{"formula": "tetragonal La3V2N6", "sg": "I4/mmm", "case": "dilute solid solution of iridium", "xc": "DFT-r2SCAN", "remark": "it replaces V; with a chemical potential of -2.29 eV for the replaced atom", "impurity solution energy relative to its pure element [eV]": 0.81}
{"formula": "hexagonal Nb5Si3", "sg": "P63/mcm", "case": "dilute solid solution of antimony", "xc": "DFT-r2SCAN", "remark": "it replaces Si; with a chemical potential of -1.37 eV for the replaced atom", "impurity solution energy relative to its pure element [eV]": 0.05}
{"formula": "Al", "case": "dilute solid solution of rhodium", "xc": "DFT-r2SCAN", "remark": "it replaces Al", "impurity solution energy relative to its pure element [eV]": -2.15, "E_sol at the solubility limit [eV]": 0.70, "ΔV [Å³ per solute atom]": -6.9, "vacancy–solute binding energy at the most strongly binding neighbor site [eV]": 0.00}
{"formula": "orthorhombic ZrSn2", "sg": "Fddd", "case": "dilute solid solution of barium", "xc": "DFT-r2SCAN", "remark": "it replaces Zr; with a chemical potential of -1.31 eV for the replaced atom", "impurity solution energy relative to its pure element [eV]": 1.37}